Simulation summary

Calculations on hexagonal Ag2O (P-3m1) (+3% biaxial strain in the (0001) plane) with DFT (PBEsol) yield a density of states N(E) averaged over approximately EF ± 0.2 eV of 0.587 states/eV per atom, a mean carrier speed at the Fermi energy of 4.067 10⁵ m/s, a ΔE vs. the undeformed cell of 5.330 meV/atom and a mean in-plane stress σ∥ (positive = tensile) of 2.107 GPa.
Calculations on VPtTe4 (P2/m) (+3% biaxial strain in the (100) plane, other dimensions held) with PBE+D3(BJ) yield a net magnetic moment μ of 0.28 μ_B/atom.
With DFT (PBEsol), we obtain for AlNO4 (P3_221, No. 154) a volume per atom of 9.8 Å³/atom.
Calculations on GeSi3 (R3m, No. 160) (under biaxial strain of +1.5% in the (0001) plane, other dimensions fixed) with SevenNet-l3i5 (machine-learned potential) yield a ΔE vs. the undeformed cell of 5.910 meV/atom and a mean in-plane stress σ∥ (positive = tensile) of 2.876 GPa.
Calculations on an isolated sheet of tin sulfide SnS2 (uniaxial ε = +1% along the shortest lattice translation) with DFT (PBE) yield a minimum optical phonon frequency ω_min at the Γ point (imaginary modes negative) of 185.8 1/cm.
Calculations on 3R-WS2 (R3m) (+2% biaxial strain in the (10-10) plane) with GW (G0W0@PBE) yield a theoretical bandgap of 1.48 eV. In experiments on unstrained WS2 (3R, R3m), the optical gap is 2.07 eV.
Calculations on an isolated sheet of SSeW (uniaxial ε = +1.5% along the shortest lattice translation) with HSE06 hybrid DFT yield a theoretical minimum direct energy gap of 2.243 eV.
Calculations on 3R-MoS2 (R3m, No. 160) (external pressure of 2 GPa) with optB88-vdW yield a minimum optical phonon frequency ω_min at the Γ point (imaginary modes negative) of 279.4 1/cm.
With DFT (PBE), we obtain for intermetallic Cu2Ag5In3 (Pm, No. 6) (external pressure of 3 GPa) a volume per atom of 18.4 Å³/atom.
Calculations on Co7Ta6 mu phase ([11-20]–[1-100] shear strain: +6.75%) with DFT (PBEsol) yield a theoretical bandgap of 0.00 eV.
With PBE+U, we obtain for La3O14Sb3V2 (P1, No. 1) a net magnetic moment μ of 0.00 μ_B/atom.
Calculations on CaHfO2S (P4/mmm) (at 3 GPa) with DFT (PBE) yield a bulk modulus B of 131 GPa.